Calculated properties

substitutional Ge on the Rh site 3.3 Å below the Si-terminated (011) surface of MnP-type RhSi, b < a < c setting | rev-vdW-DF2 (remark: a whole plane shifted sideways, so it may depend on the slab's size; metastable, as a structure with a displaced host atom lies lower) | perpendicular height of germanium measured from the outermost atoms of the clean surface -3.17 Å | Ge offset from the lattice site 0.17 Å | Ge–Si NN distance 2.55 Å | Ge–Rh NN distance 2.65 Å | Bader charge on Ge 0.10 e | maximum atomic displacement d<sub>max</sub> in the host 0.44 Å
single Ge-for-W substitution 5.1 Å under the terminating Si plane of tetragonal WSi<sub>2</sub>(112) | rev-vdW-DF2 | perpendicular height of germanium measured from the outermost atoms of the clean surface -4.91 Å | Ge offset from the lattice site 0.23 Å | Ge–Si NN distance 2.62 Å | Ge–W NN distance 3.04 Å | Bader charge on Ge -0.02 e | maximum atomic displacement d<sub>max</sub> in the host 0.25 Å
Pd(100) with one top-layer Pd atom replaced by Ge | rev-vdW-DF2 | perpendicular height of germanium measured from the outermost atoms of the clean surface -0.17 Å | Ge offset from the lattice site 0.17 Å | Ge–Pd NN distance 2.63 Å | Bader charge on Ge 0.48 e | maximum atomic displacement d<sub>max</sub> in the host 0.11 Å
stepped Ir(211) with one top-plane Ir atom replaced by Ge | rev-vdW-DF2 | perpendicular height of germanium measured from the outermost atoms of the clean surface 0.10 Å | Ge offset from the lattice site 0.12 Å | Ge–Ir NN distance 2.71 Å | Bader charge on Ge 0.41 e | maximum atomic displacement d<sub>max</sub> in the host 0.05 Å
Ge in place of one Ti atom 1.3 Å below the Al-terminated γ-TiAl(110) surface, indices of the four-atom cell | rev-vdW-DF2 | perpendicular height of germanium measured from the outermost atoms of the clean surface -0.97 Å | Ge offset from the lattice site 0.35 Å | Ge–Ti NN distance 2.69 Å | Ge–Al NN distance 2.73 Å | Bader charge on Ge -1.29 e | maximum atomic displacement d<sub>max</sub> in the host 0.16 Å
substitutional Ge impurity at a lattice site 4.4 Å beneath the (110) surface of Mo | rev-vdW-DF2 | perpendicular height of germanium measured from the outermost atoms of the clean surface -4.42 Å | Ge offset from the lattice site 0.05 Å | Ge–Mo NN distance 2.72 Å | Bader charge on Ge -0.44 e | maximum atomic displacement d<sub>max</sub> in the host 0.05 Å
Ge-substituted hexagonal MoSi<sub>2</sub>(10-11) (one Mo site, 1.2 Å below the Si-terminated surface), optimized geometry has Ge off its nominal site | rev-vdW-DF2 | perpendicular height of germanium measured from the outermost atoms of the clean surface -0.20 Å | Ge offset from the lattice site 1.27 Å | Ge–Si NN distance 2.59 Å | Ge–Mo NN distance 2.80 Å | Bader charge on Ge 0.02 e | maximum atomic displacement d<sub>max</sub> in the host 0.42 Å
substitutional Ge at the Al site 4.4 Å below the Al/Ir-terminated IrAl(110) surface | rev-vdW-DF2 | perpendicular height of germanium measured from the outermost atoms of the clean surface -4.37 Å | Ge offset from the lattice site 0.02 Å | Ge–Ir NN distance 2.52 Å | Ge–Al NN distance 3.04 Å | Bader charge on Ge 0.67 e | maximum atomic displacement d<sub>max</sub> in the host 0.06 Å
substitutional Ge on one Si site 5.6 Å below the Si-terminated ZrSi<sub>2</sub>(021) surface, axes c < a < b | rev-vdW-DF2 | perpendicular height of germanium measured from the outermost atoms of the clean surface -5.60 Å | Ge offset from the lattice site 0.05 Å | Ge–Si NN distance 2.47 Å | Ge–Zr NN distance 2.72 Å | Bader charge on Ge -0.86 e | maximum atomic displacement d<sub>max</sub> in the host 0.07 Å
Ge-substituted CoAl(110) (one Al replaced in the terminating Al/Co plane) | rev-vdW-DF2 | perpendicular height of germanium measured from the outermost atoms of the clean surface 0.09 Å | Ge offset from the lattice site 0.09 Å | Ge–Co NN distance 2.42 Å | Ge–Al NN distance 2.85 Å | Bader charge on Ge -0.11 e | maximum atomic displacement d<sub>max</sub> in the host 0.06 Å
Ge in place of one Sc atom 2.6 Å below the Al/Sc-terminated Al3Sc(111) surface | rev-vdW-DF2 | perpendicular height of germanium measured from the outermost atoms of the clean surface -2.04 Å | Ge offset from the lattice site 0.55 Å | Ge–Al NN distance 2.79 Å | Bader charge on Ge -0.84 e | maximum atomic displacement d<sub>max</sub> in the host 0.22 Å
Ge in place of one Si atom in the top plane of the Si/Ti-terminated C54-TiSi2(131) surface, axes chosen so that a < b < c | rev-vdW-DF2 | perpendicular height of germanium measured from the outermost atoms of the clean surface 0.19 Å | Ge offset from the lattice site 0.20 Å | Ge–Ti NN distance 2.56 Å | Ge–Si NN distance 2.67 Å | Bader charge on Ge -0.61 e | maximum atomic displacement d<sub>max</sub> in the host 0.08 Å
Al/Ni-terminated NiAl(110) with one Ni atom 0.2 Å below the surface replaced by Ge, optimized geometry has Ge off its nominal site | rev-vdW-DF2 | perpendicular height of germanium measured from the outermost atoms of the clean surface 0.63 Å | Ge offset from the lattice site 0.82 Å | Ge–Al NN distance 2.65 Å | Ge–Ni NN distance 2.94 Å | Bader charge on Ge -0.95 e | maximum atomic displacement d<sub>max</sub> in the host 0.12 Å
substitutional Ge on one Si site 3.1 Å below the Si-terminated PtSi(011) surface, b < a < c setting | rev-vdW-DF2 | perpendicular height of germanium measured from the outermost atoms of the clean surface -3.03 Å | Ge offset from the lattice site 0.04 Å | Ge–Pt NN distance 2.45 Å | Ge–Si NN distance 2.93 Å | Bader charge on Ge 0.66 e | maximum atomic displacement d<sub>max</sub> in the host 0.12 Å
substitutional Ge impurity at a lattice site 4.6 Å beneath the (111) surface of Pt | rev-vdW-DF2 | perpendicular height of germanium measured from the outermost atoms of the clean surface -4.53 Å | Ge offset from the lattice site 0.05 Å | Ge–Pt NN distance 2.71 Å | Bader charge on Ge 0.81 e | maximum atomic displacement d<sub>max</sub> in the host 0.04 Å
single Ge-for-Co substitution 3.8 Å under the terminating Si plane of CoSi<sub>2</sub>(111) | rev-vdW-DF2 | perpendicular height of germanium measured from the outermost atoms of the clean surface -3.62 Å | Ge offset from the lattice site 0.15 Å | Ge–Si NN distance 2.51 Å | Bader charge on Ge -0.76 e | maximum atomic displacement d<sub>max</sub> in the host 0.43 Å
Ge incorporated at one Si lattice site in the surface plane of NiSi(111) with mixed Ni–Si termination, b < a < c setting | rev-vdW-DF2 | perpendicular height of germanium measured from the outermost atoms of the clean surface 0.28 Å | Ge offset from the lattice site 0.30 Å | Ge–Ni NN distance 2.42 Å | Ge–Si NN distance 2.65 Å | Bader charge on Ge 0.19 e | maximum atomic displacement d<sub>max</sub> in the host 0.05 Å
single Ge-for-Nb substitution 1.2 Å under the terminating Si plane of NbSi<sub>2</sub>(10-12), optimized geometry has Ge off its nominal site | rev-vdW-DF2 | perpendicular height of germanium measured from the outermost atoms of the clean surface 0.15 Å | Ge offset from the lattice site 2.05 Å | Ge–Si NN distance 2.38 Å | Ge–Nb NN distance 2.65 Å | Bader charge on Ge -0.11 e | maximum atomic displacement d<sub>max</sub> in the host 1.13 Å
substitutional Ge on one Si site 1.5 Å below the Si-terminated IrSi(011) surface, b < a < c setting | rev-vdW-DF2 | perpendicular height of germanium measured from the outermost atoms of the clean surface -1.56 Å | Ge offset from the lattice site 0.12 Å | Ge–Ir NN distance 2.49 Å | Ge–Si NN distance 2.63 Å | Bader charge on Ge 0.52 e | maximum atomic displacement d<sub>max</sub> in the host 0.19 Å